At the SevenNet-l3i5 (machine-learned potential) level, BaPtF6 (R-3m) shows a G_VRH of 18.36 GPa, a Young's modulus E in the Hill approximation of 48.46 GPa, a C11 of 61.03 GPa, a C12 of 32.17 GPa, a C13 of 30.51 GPa and a C33 of 104.9 GPa.

At the DFT (PBEsol) level, tetragonal AgCo₇ (P4/mmm, #123) shows a G_VRH of 88.16 GPa, a Young's modulus E in the Hill approximation of 231.9 GPa, a C11 of 362.4 GPa, a C12 of 92.70 GPa, a C13 of 179.2 GPa and a C33 of 259.3 GPa.

According to PET-OMat-S (machine-learned potential), orthorhombic Ti₂Hf₂CN₃ (Imm2, #44) has a G_VRH of 154.8 GPa, a Young's modulus E in the Hill approximation of 386.5 GPa, a VRH Poisson's ratio of 0.248, a longitudinal wave velocity of the polycrystalline aggregate of 6.936 km/s, a vt (polycrystal) of 4.016 km/s and a Debye temperature from elastic constants of 597.5 K.

According to MACE-MPA-0 (machine-learned potential), half-Heusler TiIrAs has a G_VRH of 42.71 GPa, a Young's modulus E in the Hill approximation of 119.4 GPa, a C11 of 256.4 GPa, a C12 of 165.0 GPa, a C44 of 40.82 GPa and a VRH Poisson's ratio of 0.398.

At the PET-MAD-S 1.6 (machine-learned potential) level, orthorhombic Sr₂Sc₂InGa (Imma, #74) shows a G_VRH of 21.98 GPa, a Young's modulus E in the Hill approximation of 56.06 GPa, a Γ-point frequency of the computational cell's topmost phonon branch of 251.3 1/cm, an energy of mixing ΔE_mix (reference states: SrScIn and SrScGa, both in space group P4/nmm) of 15.05 meV atom⁻¹, a VRH Poisson's ratio of 0.275 and a longitudinal wave velocity of the polycrystalline aggregate of 4.152 km/s.

At the MACE-MPA-0 (machine-learned potential) level, rhombohedral CsNa₂As (R3m, #160) shows a G_VRH of 7.52 GPa, a Young's modulus E in the Hill approximation of 18.57 GPa, a C11 of 33.93 GPa, a C12 of 8.41 GPa, a C13 of 1.44 GPa and a C33 of 20.14 GPa.

At the PET-OMAD-S (machine-learned potential) level, cubic TiS2 (Fd-3m) shows a G_VRH of 28.50 GPa, a Young's modulus E in the Hill approximation of 71.67 GPa, a C11 of 76.19 GPa, a C12 of 35.71 GPa, a C44 of 35.85 GPa and a VRH Poisson's ratio of 0.257.

At the PET-OMat-S (machine-learned potential) level, tetragonal Sc₂MnFeAu₈ (I4/mmm, #139) shows a G_VRH of 34.87 GPa, a Young's modulus E in the Hill approximation of 95.44 GPa, a Γ-point frequency of the computational cell's topmost phonon branch of 242.2 1/cm, an energy of mixing ΔE_mix (reference states: ScMnAu₄ and ScFeAu₄, both in space group P4/mmm) of 1.505 meV atom⁻¹, a VRH Poisson's ratio of 0.368 and a longitudinal wave velocity of the polycrystalline aggregate of 3.468 km/s.